[PBEsol] Sc₂Co₂Si in Immm (remark: without LO-TO splitting): ω_max(Γ) = 398 cm^-1
[PBEsol] MgPd8 in I4/mmm (remark: without LO-TO splitting): ω_max(Γ) = 277 cm^-1
[PBEsol] SrMgZn2Si2 in P-3m1 (remark: without LO-TO splitting): ω_max(Γ) = 306 cm^-1
[PBEsol] HfZr₂NbN₄ in P4/mmm (remark: without LO-TO splitting): ω_max(Γ) = 619 cm^-1
[r²SCAN] Pb₆S₅ in C2/m (remark: without LO-TO splitting): ω_max(Γ) = 227 cm^-1
[PBEsol] NbRu₅ in Cmmm (remark: without LO-TO splitting): ω_max(Γ) = 239 cm^-1
[PBEsol] CoNi2 in I41/amd (remark: without LO-TO splitting): ω_max(Γ) = 292 cm^-1
[PBEsol] Ir₅RhAl₆ in Cmmm (remark: without LO-TO splitting): ω_max(Γ) = 437 cm^-1
[rVV10] Cu₂HfSe₃ in P2₁/m (remark: without LO-TO splitting): ω_max(Γ) = 241 cm^-1
[SevenNet-0 (machine-learned potential)] Ru₃GaAl₂ in Cmmm (remark: without LO-TO splitting): ω_max(Γ) = 300 cm^-1
[MACE-MPA-0 (machine-learned potential)] Rh5Cu in C2/m (remark: without LO-TO splitting): ω_max(Γ) = 205 cm^-1
[LDA] Ca₂HgI₄ in R3̄m (remark: without LO-TO splitting): ω_max(Γ) = 243 cm^-1
[PET-MAD-S 1.6 (machine-learned potential)] Hf₂TiMoSi₂ in P2₁/m (remark: without LO-TO splitting): ω_max(Γ) = 384 cm^-1
[PBEsol] PdBiAs in P2₁3 (remark: without LO-TO splitting): ω_max(Γ) = 203 cm^-1
[PBEsol] CaZnAs in C2/m (remark: without LO-TO splitting): ω_max(Γ) = 228 cm^-1
[EAM (force field)] TiMo8 in I4/mmm (remark: without LO-TO splitting): ω_max(Γ) = 280 cm^-1